Simulation summary

At the PBEsol on HSE06 geometries level, the model's only In atom bonded to seven O in the amorphous In3GaZn2O8 in a stack of amorphous HfO2 on amorphous In3GaZn2O8 (remark: atoms' shifts narrowly missed their lab check; one small model of the interface) shows an In 3d initial-state CLS with respect to the average line position in the a-In$_{3}$GaZn$_{2}$O$_{8}$ interior of -0.35 eV.